With r²SCAN, we obtain for Ti2CN (space group No. 166) a highest phonon energy of 89 meV.